Simulation summary

formula, space group, case, theory, result
ZrPt3Se8 (zirconium platinum selenide), P2/m, at 6 GPa, PBE+D3(BJ), longest distance from Pt to its first shell of neighbours 2.588 Å; change in volume -8.736 %
PtPdSi, Pm, +2.25% biaxial strain in the (001) plane, DFT (PBEsol), longest distance from Pt to its first shell of neighbours 2.926 Å; strain normal to the (001) plane -3.069 %
PtNi3SiGe3, Pm, -3.6% biaxial strain in the (001) plane, DFT (PBEsol), longest distance from Pt to its first shell of neighbours 2.868 Å; strain normal to the (001) plane 4.607 %
Pt3NiGeSi3, Pm, at 16 GPa, DFT (PBEsol), longest distance from Pt to its first shell of neighbours 2.820 Å; change in volume -7.021 %
PtNiGe2 (platinum nickel germanide), Pmc2_1, -, DFT (PBE), longest distance from Pt to its first shell of neighbours 2.923 Å
PdPtGeSi, Pm, -1% biaxial strain in the (001) plane, DFT (PBEsol), longest distance from Pt to its first shell of neighbours 2.935 Å; strain normal to the (001) plane 1.072 %
Fe-Pt-Pd-Ni compound Fe2PtPdNi8, Pm, -3% uniaxial strain along [001], DFT (PBE), longest distance from Pt to its first shell of neighbours 2.697 Å; mean transverse strain 1.140 %
Mn-Pt-Ni compound MnPtNi2, Pmm2, -2.4% biaxial strain in the (010) plane, DFT (PBE), longest distance from Pt to its first shell of neighbours 2.733 Å; strain normal to the (010) plane 2.508 %